Calculated properties

We ran PBE+U on RuV3Sr4O12 in #229 and found that its total magnetic moment per atom is 0.05 Bohr magnetons per atom. We ran rev-vdW-DF2 on GaSbBN3 in #156 and found that its E_f is 0.33 eV/atom.